{"formula": "RuIr3O8", "sg": "Immm", "case": "(211) surface", "xc": "r²SCAN", "work function [eV]": 5.32}
{"formula": "Ti₆C₂N(211) surface", "sg": "P4₂/mnm", "xc": "r²SCAN", "work function [eV]": 3.35}
{"formula": "ZrHf₄N₆(130) surface", "sg": "Cmcm", "xc": "r²SCAN", "work function [eV]": 2.26}
{"formula": "Zr5Te4", "sg": "I4/m", "case": "(110) surface", "xc": "r²SCAN", "work function [eV]": 3.57}
{"formula": "La3Mg4Rh4", "sg": "Immm", "case": "(001) surface", "xc": "r²SCAN", "work function [eV]": 3.25}
{"formula": "BaPd3Cu2", "sg": "P6/mmm", "case": "(10-10) surface", "xc": "r2SCAN+rVV10", "work function [eV]": 2.58}
{"formula": "CoV₆Si(211) surface", "sg": "Pm3̄", "xc": "r²SCAN", "work function [eV]": 3.92}
{"formula": "MoNb₄Sb₄(120) surface", "sg": "I4/m", "xc": "r²SCAN", "work function [eV]": 4.57}